Computed values

ScIr/ZnO(0001) was studied in r2SCAN with HSE06 band edges (remark: this method failed its lab check), where its ΦBn equals -1.14 eV and its ΦBp equals 3.64 eV.

Within r2SCAN+rVV10 with HSE06 band edges, hexagonal YCu₅(0001) on a tetragonal YPO₄(110) substrate (remark: this method failed a lab check: a barrier's change between two metals on one substrate) is found to have a ΦBn of 2.76 eV and a ΦBp of 5.11 eV.